First-principles data

According to B3LYP-D4/C-PCM, transition state 2 in the aqueous-phase scission of the Ge-Ge bond of Ge(GeH₃)(OH)F-GeH₃, a cluster model of Ge, by the OH⁻ anion (3 further explicit waters, etchant at 1 mol/L, associative path; at this point: Ge-Ge breaks) has a Ge–Ge distance to the leaving group of 3.537 angstrom and an imaginary frequency (absolute value) of 41 1/cm.

According to r²SCAN, C at the Σ19 (116) symmetric tilt grain boundary about [11̄0] in bcc W (solute concentration at the boundary of 1 atom/0.62 nm²) (remark: not checked against measurements; the host has moments that may be an artifact) has a solute segregation energy at the fracture surface, lowest-energy site of both surfaces, relative to an interstitial site in bulk W (negative means attraction to the surface) of -3.61 eV.

According to rev-vdW-DF2, CHCCHCHCHC adsorbed on N/Ti-terminated TiN(100) has a shortest C–N bond length between adsorbate and surface of 1.40 angstrom, a shortest C–Ti bond length between adsorbate and surface of 2.04 angstrom and a longest intra-adsorbate C-C bond length of 1.44 angstrom.

At the r2SCAN+rVV10 level, an F atom (bonded to 3 Mo of the surface; one of 2 alike) of reacted ClF3 (split into Cl (on Mo) and 3 × F (on Mo)) on Mo(110) slab with a p(2×1) array of O adatoms in threefold-coordinated hollows (½ monolayer) (coverage 0.89 × 10¹⁴ cm⁻²) (remark: other products may be lower) shows a length of the shortest bond from fluorine to surface molybdenum of 2.13 angstrom, a longest F–Mo(surf) bond length of 2.32 angstrom and a height above the topmost non-hydrogen atom of the adsorbate-free surface of 0.3 angstrom.

At the PBE0-D3(BJ)/SMD//B3LYP-D4 level, the reaction of H₃O⁺(aq) with the low-k SiOCH model cluster Si(OH)₃-CH₃ that hydrolyzes the Si–C bond (no extra explicit H2O, [etchant] = 1 M, direct route, no adduct) (remark: this method missed its lab check; the change with temperature is unreliable; a structure keeps a stray imaginary mode; with so few waters the barrier may be far off) shows a common logarithm of the transition-state theory (TST) rate per bond per second in 1 molar etchant at 80 °C of -5.8 and a common logarithm of the transition-state theory (TST) rate per bond per second in 1 molar etchant at 160 °C of -2.4.

According to rev-vdW-DF2, gaseous Ti(iPr-amd)2Cl2 (from the crystal with space group P21/c, Z = 8 per primitive cell, hypothetical packing taken from the Zr analogue) has a permanent dipole moment of 5.57 D, an average Ti-Cl bond distance of 2.284 angstrom and an average Ti-N bond distance of 2.100 angstrom.

According to rev-vdW-DF2, the reaction Ru(acac)2(CO)2* → Ru(acac)2(CO)* + CO* on Ru(10-15) precovered with 5.9 CO per nm² (1.69 nm² cell, acac: acetylacetonate) (remark: this method missed its lab check on clean surfaces' barriers) has an activation energy (Ea) relative to the adsorbed reactant state of 0.04 eV.

At the r2SCAN on r2SCAN+rVV10 geometries level, a Ru atom (bonded to 10 C) of intact adsorbed RuCp2 on clean monoclinic HfO₂(001) slab (coverage 0.95 × 10¹⁴ cm⁻²) (remark: the surface is metastable, as it has a lower form; a bond of the surface opens) shows a Bader effective charge of ruthenium in the ground state of 0.62 e, a Bader charge of Ru with the core hole (hole charge included) of 0.38 e and a screening electrons gained by the adsorbate with the core hole (Bader count, which overstates charge transfer) of 0.12.

At the HSE level, H_i point defect near the interface of a-La₂O₃ on a-HfO₂ (3.8 Å from interface 1 on the amorphous HfO₂ side, bonded to 1 O when charged +1 and to 2 Hf + 2 La when charged -1, EF at the valence-band top of amorphous La₂O₃, relative to molecular H₂) (remark: one site in one model; not checked against measurements) shows an E^f (q = 0) of 2.63 eV.

According to rev-vdW-DF2//r2SCAN+rVV10, the ligand transfer F* + HCl → Cl* + HF, which hands Cl to the added Zn atom (originally bonded to 5 F) on ZnF2(110) with one added ZnF2 unit (1.65 nm² cell) (remark: not checked against measurements; the product has a lower form) has an energy of reaction between the separated reactants and the separated products of -0.21 eV and a ΔE_des of the gaseous product of 0.67 eV.

According to r2SCAN on HSE06 geometries, Zn on the Zr site in m-ZrO₂ (charge -1, spin 1/2, about C1 symmetry, nucleus: O with 3 Zr at 2.15 to 2.24 Å and 1 Zn at 2.34 Å, 2.61 Å from the atom with the most spin) (remark: this charge is never the stable one) has a quadrupolar coupling constant χ of oxygen-17 of -1.19 MHz and a Voronoi spin population of the atom of 0.047 electrons.

According to ωB97X-D3(BJ), the transition state of the gas-phase reaction Ru(dmpd)2 + Si(NH2)4 → Ru(dmpd)(NH2) + Si(NH2)3(CH(C(CH2)(CH3))2) (singlet path; second reactant: a molecular model of an amino group; surface modeled: silicon nitride; dmpd: 2,4-dimethylpentadienyl) (remark: another of the model's groups binds in the highest saddle, which may lie too low) has a breaking ruthenium–carbon bond distance of 2.47 angstrom, a Mayer bond order for the Ru-C bond being cleaved of 0.31, a breaking silicon–nitrogen bond distance of 1.78 angstrom, a Mayer bond order for the Si-N bond being cleaved of 0.96, a distance between the Ru and N atoms of the bond being made of 2.15 angstrom and a Mayer's bond order for the nascent ruthenium-nitrogen bond of 0.44.

According to LAK on r2SCAN geometries, an O atom (bonded to 4 In and 1 Zn; 3.24 Å from the defect) at an O vacancy holding one H (charge -1; as H on metal; the missing O was bonded to 4 In; nearest metals In at 1.9 Å, In at 1.9 Å, In at 2.2 Å, In at 2.7 Å and In at 3.9 Å) in amorphous In-Ga-Zn-O (In:Ga:Zn = 4:1:1) (remark: such values missed their lab check; a learned potential made the glass; it may ionize in a larger cell; metals trap two of the electrons, and in HSE06 such forms are almost never as stable as charge +1) has a ¹⁷O quadrupolar coupling constant C_Q of 1.19 MHz.

At the r²SCAN level, an O atom (bonded to 1 In and 2 Ga; 3.40 Å from the defect) at an O vacancy holding one H (charge -1; as H on metal; the missing O was bonded to 1 In and 2 Ga; nearest metals Ga at 1.6 Å, In at 1.7 Å, Ga at 2.1 Å, Ga at 3.2 Å and Ga at 3.8 Å) in amorphous In-Ga oxide (In:Ga = 1:2) (remark: not checked against measurements; a learned potential made the glass; metals trap two of the electrons, and in HSE06 such forms are almost never as stable as charge +1; without the cell's charged background, about 0.2 eV higher per unit of positive charge; with the core hole its sign may differ) shows an initial-state contribution to the O 1s binding energy shift from the average over O atoms in the defect-free film of 0.07 eV and an initial-state ΔBE(O 1s) vs. the same atom without the defect of -0.19 eV.

According to ωB97X-D3(BJ), the gas-phase silylation SnCl2 + SiHCl3 → Sn(SiCl3)Cl + HCl has a ΔS_rxn at 298 K and 1 bar of -4.1 J/(mol K) and a zero-point energy correction to the reaction enthalpy of -6.5 kJ/mol.

At the HSE level, O on the S site paired with F on the S site in molybdenite (MoS₂) (P6₃/mmc) (2H polytype, at the measured lattice, charge -1, Cs symmetry, local vibrational mode: the 2nd highest of 4) (remark: may lie within the host's longitudinal optical band) shows a harmonic frequency ω of 511 1/cm.